DFT results

Formula  Symmetry  System  Method  Remark  Result
CoFe6Pt  P4/mmm  -  PBEsol  -  K0 216 GPa
InSbNAs  P3m1  -  r2SCAN  without LO-TO splitting  highest optical phonon frequency at Γ 459 cm⁻¹
Pb4GeSn3  P2  -2% uniaxial strain along [001]  r2SCAN  -  average volume per atom 36.6 A^3/atom
Co3MgO4  Pm  -  PBEsol  -  maximum local spin moment 2.526 μB